hexagonal WNbSe<sub>2</sub>Te<sub>2</sub> (P-6m2) by optB88-vdW -> average volume per atom 24.9 Å3/atom
orthorhombic RhSbO<sub>4</sub> (Cmmm) by MS-PBEl -> density of states within about 0.2 eV of the Fermi energy 0.116 states/eV per atom
tetragonal cesium sodium osmium oxide (CsNaOsO<sub>4</sub>) (I-4) by HSE06 hybrid DFT -> average volume per atom 24.0 Å3/atom
monoclinic Au<sub>3</sub>Rb<sub>2</sub>KCs<sub>3</sub>Cl<sub>3</sub> (Cm) by DFT (PBEsol) -> calculated direct gap E<sub>g</sub>,dir 2.762 eV
trigonal gallium aluminum arsenide (Ga<sub>2</sub>AlAs<sub>3</sub>) (P-3m1) by GFN1-xTB (tight binding) -> incompressibility 73 GPa
orthorhombic Mg<sub>5</sub>TiAl<sub>2</sub> intermetallic (C222) by HSE06 hybrid DFT -> average volume per atom 20.0 Å3/atom
orthorhombic ordered ZnSe<sub>0.5</sub>Te<sub>0.5</sub> (Pmn2<sub>1</sub>) by DFT (PBEsol) (remark: doubtful) -> ε(0) 11.2
CdZnSe2 (P-4m2), +1% biaxial strain in the (001) plane by DFT (PBEsol) -> average volume per atom 25.3 Å3/atom